DFT results

LDA gives V2NbSi2 (space group P4/mbm) a ΔEf of -0.5 eV/atom.

HSE gives TaVWRu (space group P4mm) a ΔEf of -0.3 eV/atom.

MS0 gives RbOsF6 (space group No. 148) a ΔEf of -2.1 eV/atom.

PBEsol+D3(BJ) predicts that KMg2Cd2P3 (space group No. 166) has a ΔEf of -0.4 eV/atom.

SevenNet-l3i5 (machine-learned potential) gives ordered Cd0.6Mg0.4S0.2Se0.8 (space group No. 160) a ΔEf of -0.9 eV/atom.

HSE predicts that Sr2LaFe2RuO9 (space group No. 164) has a ΔEf of -2.3 eV/atom.

r²SCAN predicts that GaSbTe3 (space group No. 11) has a ΔEf of -0.2 eV/atom.

GGA-PBEsol predicts that BaSrPdZn (space group No. 160) has a ΔEf of -0.4 eV/atom.

SevenNet-l3i5 (machine-learned potential) gives BaCaOS (space group P63mc) a ΔEf of -2.3 eV/atom.

SevenNet-0 (machine-learned potential) gives andalusite (Al2SiO5) a ΔEf of -3.0 eV/atom. Experimentally, Al2SiO5 (Pnnm) has a formation enthalpy of -2592 kJ/mol (andalusite, 298.15 K).

GGA-PBEsol predicts that Sr2MnMgO2Se2 (space group Cm) has a ΔEf of -1.9 eV/atom.

GGA-PBEsol gives Hg4S3Te (space group Cm) a ΔEf of -0.2 eV/atom.